| Formula | Space group | Functional | Remark | Formation energy per atom [eV per atom] |
|---|---|---|---|---|
| B$_{8}$FeMo$_{6}$V | No. 8 | r²SCAN | doubtful: it includes the strain energy of another functional's geometry | -0.49 |
| Ag$_{2}$HgS$_{2}$Se$_{2}$Sn | No. 5 | LDA | doubtful: it includes the strain energy of another functional's geometry | -0.21 |